First-principles data

According to r2SCAN meta-GGA, a (100) slab of tetragonal MnNb$_{8}$ in I4/mmm (4.8 Å film) has a surface energy of 2.45 J/m2.